DFT results

AlTi3O in Pm-3m | r2SCAN (remark: the magnetic order is undecided) | maximum on-site magnetic moment: 0.28 μB | μ_0M_s: 0.24 T | absolute DOS spin polarization at E_F: 31 % | energy by which FM order is favored over the best competing order: 2 meV per magnetic atom
CuAlTe2 in I-42d, element: Te | PBEsol, harmonic | lowest zone-centre optic phonon wavenumber calculated with PBEsol (negative when imaginary): 57 cm-1 | highest Γ-point phonon frequency without LO-TO splitting (PBEsol): 315 cm-1 | lowest phonon frequency at cell-doubling q-points (PBEsol, negative if imaginary): 42 cm-1 | PBEsol frequency of the most unstable phonon mode (negative, or 0 if no mode is unstable): 0 cm-1 | ω_max (PBEsol phonons): 330 cm-1 | PBEsol mean phonon frequency ⟨ω⟩: 159 cm-1
Ti2ScO3 in P-62m | r2SCAN | magnetic moment: 0.00 Bohr magnetons per atom
IrThSi in P-6m2 | r2SCAN | E_form: -1.03 eV atom⁻¹
Cs2Nb3Sn5I in P-6m2 | PBEsol | volume per atom: 35.6 A^3/atom
CsBrO3 in R3m | r2SCAN+rVV10 | calculated E_gap: 4.43 eV
GaSbO4 in Cmmm | r2SCAN+rVV10 with independent particles and HSE06's gap, at 589 nm | Δn at 589 nm (for hν < direct E_g): 0.088 | n at 589 nm (for ħω < direct E_g): 1.97
Rh2ZrGa in Fm-3m | r2SCAN | ρ_calc: 9.78 g/cm3 | E_hull (compound itself excluded from the hull): 41 meV/atom | density of states at the Fermi level: 0.91 per eV per atom
Nb3Pb2CsO10 in Pmc2_1 | G0W0 with the Wannier-Mott model (from r2SCAN) | lowest direct exciton energy (G0W0+BSE): 3.54 eV
SiOSe in Cmc2_1 | HSE06 | calculated direct gap E_g^dir: 4.75 eV
LiKTe in Pnma | the Wannier-Mott model (on r2SCAN's masses and permittivity) | exciton radius in the hydrogenic Wannier-Mott model: 7.8 angstrom | Wannier-Mott exciton binding energy: 0.207 eV
NaKSe2S in P2_1 | r2SCAN+rVV10 | ρ_calc: 3.24 g/cm3 | E_hull (compound itself excluded from the hull): 23 meV/atom | cohesion energy: 2.98 eV atom⁻¹
AlV3C in Pm-3m | PBEsol (remark: the magnetic order is undecided) | maximum on-site magnetic moment: 0.32 μB | μ_0M_s: 0.00 T | absolute DOS spin polarization at E_F: 0.0 % | energy by which FM order is favored over the best competing order: -3 meV per magnetic atom
HgAg2GeSe4 in Pmn2_1 | r2SCAN+D4 | magnetic moment: 0.00 Bohr magnetons per atom
Cr2SeS2 in P-1 | r2SCAN | electron DOS mass: 1.53 m_0 | lightest principal electron mass: 0.69 m_0 | heaviest principal electron mass: 3.54 m_0 | energy of the next band above the CBM at the same k-point, relative to the CBM: 0.09 eV | density of states effective mass of holes m_dh: 0.79 m_0 | hole effective mass in the lightest direction: 0.19 m_0
AlCuMg in Pnma | r2SCAN+rVV10 | average C_abs/V of a small sphere in water (λ = 700–1350 nm): 2.8 μm² per μm³ | average C_abs/V of a small sphere in water (λ = 400–700 nm): 10.8 μm² per μm³